Computed values

At the r²SCAN+rVV10 level, the band of the rock of CH2 bonded to two C (mixed with the rock of CH2 bonded to C and N; the higher in wavenumber of 2 such; 2 modes per cell) at the reacting site after the step O-H* + SiMe3(NC4H8) → O-SiMe2(NC4H8)* + CH4 on SiO$_2$ (amorphous, surface OH: 4.1 nm⁻²) (1.5 nm² cell) (remark: not checked against measurements; one small patch, and a learned potential made the glass; the product may have lower forms) shows an infrared intensity per cell for polarization perpendicular to the surface of 0.9 km/mol.